Calculated properties

We ran r2SCAN+rVV10 on C<sub>4</sub>H<sub>11</sub>N<sub>9</sub>O<sub>8</sub> (#2) and found that its electrons per atom (filled shells, C 2p) is 1.9, its band centre from the valence band top (filled shells, C 2p) is -5.73 eV, its electrons per atom (filled shells, H 1s) is 0.4, its band centre from the valence band top (filled shells, H 1s) is -7.33 eV, its electrons per atom (filled shells, O 2p) is 4.7 and its band centre from the valence band top (filled shells, O 2p) is -3.65 eV.
We ran r²SCAN on PdTiZr (#38) and found that its computed band gap is 0.00 eV.
When Rh<sub>4</sub>MgSe<sub>8</sub> (#216) is calculated with r²SCAN, the reflectance (450 nm) is 42 %, the reflectance (550 nm) is 43 %, the reflectance (633 nm) is 41 % and the reflectance (650 nm) is 40 %.
When SnPbCa<sub>2</sub>Cl<sub>8</sub> (#10) is calculated with r2SCAN+rVV10 shifted to the HSE06 gap, the refractive index at 589 nm (at 36° from c) is 1.92, the refractive index at 589 nm (at 36° from a) is 1.94 and the refractive index at 589 nm (along b) is 1.96.
We ran r2SCAN+rVV10 shifted to the HSE06 gap on C<sub>15</sub>H<sub>10</sub>KNO<sub>5</sub> (#4) and found that its refractive index at long wavelengths is 1.85, its electronic permittivity is 3.44, its refractive index at 589 nm is 1.95, its birefringence at long wavelengths is 0.452, its birefringence at 589 nm is 0.555 and its Abbe number is 10.
When NpRh<sub>2</sub>K<sub>2</sub>Se<sub>6</sub> (#12) is calculated with r2SCAN+rVV10, the electrons per atom (filled shells, K 3p) is 6.0, the band centre from the valence band top (filled shells, K 3p) is -14.31 eV, the electrons per atom (filled shells, Rh 4d) is 7.9, the band centre from the valence band top (filled shells, Rh 4d) is -2.39 eV, the electrons per atom (filled shells, Np 6d) is 2.4 and the electrons per atom (filled shells, Np 5f) is 4.0.
We ran r²SCAN on K3NaH4 (Cmmm) and found that its energy of formation is -0.26 eV per atom.
When BaRh12Si6 (R-3m) is calculated with r²SCAN, the volume is 15.4 Å³ per atom.
When ScYLa<sub>2</sub>S<sub>6</sub> (#14) is calculated with r²SCAN, the hole mass (at 5° from the normal to the ab plane) is 0.30 m_e, the hole mass (at 5° from a) is 1.4 m_e and the hole mass (along b) is 1.5 m_e.
When CuPt<sub>4</sub>Y<sub>2</sub>P<sub>3</sub> (#115) is calculated with r²SCAN, the mean interband ε2 from 800 to 2500 nm is 27.
When MgY<sub>4</sub>La<sub>5</sub> (#123) is calculated with r²SCAN, the energy of formation is -0.01 eV per atom.
We ran r²SCAN on LaCu3Se3 (P-31m) and found that its electron density of states mass is 2.1 m_e, its effective density of conduction states at 300 K is 7.6e+19 per cm³, its distance to the next conduction band is 0.16 eV, its hole mass is 0.65 m_e, its hole density of states mass is 1.2 m_e and its effective density of valence states at 300 K is 3.4e+19 per cm³.
We ran r²SCAN on FeAl6Si2 (P-62m) and found that its volume is 15.2 Å³ per atom.
When Y6Co2Au (Immm) is calculated with r²SCAN, the states at the Fermi level is 0.72 per eV per atom.
When Ca2AuP2 (C2/m) is calculated with HSE, the computed band gap with spin-orbit coupling is 0.00 eV.
We ran r2SCAN+U shifted to the HSE06 gap on MnMgY<sub>2</sub>O<sub>6</sub> (#14) and found that its refractive index at 589 nm (at 18° from c) is 2.14, its refractive index at 589 nm (at 17° from a) is 2.18 and its refractive index at 589 nm (along b) is 2.18.